Computed values

[DFT (r2SCAN)] Ti3AlC (C2/m), Au substituting for Al, 1 in 7: N(E) within ~0.4 eV of E_F = 0.629 states/eV per atom
[hybrid DFT (HSE06)] TiIr2RhAl4 (R-3m), In substituting for Al (8-fold site), 1 in 16 (remark: not the ground state; doubtful: it includes the strain energy of another functional's geometry): substitution energy = 1.23 eV
[EV93] Pt5Al (Cmmm), Ni substituting for Pt (site 1 of 3), 1 in 30: N(E) within ~0.4 eV of E_F = 0.748 states/eV per atom, total spin magnetic moment of the cell = 0.017 μB, highest spin magnetic moment among all atomic sites = 0.002 μB
[DFT (r2SCAN)] MnFe5PtPd (Amm2), Ir substituting for Pt, 1 in 4: N(E) within ~0.4 eV of E_F = 0.598 states/eV per atom, spin polarization near the Fermi level = -53.02 %, total spin magnetic moment of the cell = 77.41 μB, highest spin magnetic moment among all atomic sites = 3.829 μB
[r2SCAN+D3(BJ)-ATM] In₂AlPAs₂ (P3m1), neutral V_In defect (site 3 of 4), 48-atom supercell, referenced to the pure elements (remark: doubtful): E_form = 3.55 eV
[DFT (PBEsol)] BaCuMnSe3 (Cmcm): magnetic moment per atom = 0.67 Bohr magnetons per atom
[DFT (PBEsol)] Ca2RhAl (R3m), (11-20) surface, 4.2 Å film (remark: doubtful): N(E) within ~0.2 eV of E_F = 0.564 states/eV per atom
[hybrid DFT (HSE06)] ScAg₃As₂O₈ (C2/m): cell volume per atom = 13.6 Å³ per atom
[hybrid DFT (HSE06)] BaAu2GeTe4 (I222): calculated HOMO-LUMO energy gap ΔE_HL = 0.412 eV
[DFT (PBEsol)] Ti₂NbSn (Ama2), (110) facet, d_slab = 8.5 Å: WF = 3.92 eV
[DFT (PBEsol)] Y₂FeGa₆, slab cut parallel to the (111) plane, film thickness ~15 Å, plane indexed on the ordered lattice, Zn replacing the outermost Ga atoms: magnetic moment per atom = 0.21 Bohr magnetons per atom
[PBEsol+D3] Cs₂LaAgI₆ (P-3m1), (10-10) facet, d_slab = 21.7 Å: electron affinity (EA) = 2.40 eV